DFT results

* 1T-SnSe2 in P-3m1, -1.5% biaxial strain parallel to (0001): HSE12s theoretical minimum vertical band gap 1.842 eV [experimental value: unstrained SnSe2 (CdI2 type (C6), P-3m1): smallest direct gap 1.62 eV (direct transition, optical absorption)]
* rhombohedral BaBiO3, -1.6% uniaxial deformation along [0001]: r2SCAN+D3(BJ) theoretical minimum vertical band gap 1.351 eV
* SnO in Pmn2_1, +2% (001) biaxial strain, out-of-plane dimension fixed: HSE06 theoretical minimum vertical band gap 3.048 eV [experimental value: unstrained SnO (P4/nmm): smallest direct gap 2.27 eV]
* ScGaAl2N4 in P4mm: HSE06 theoretical minimum vertical band gap 1.899 eV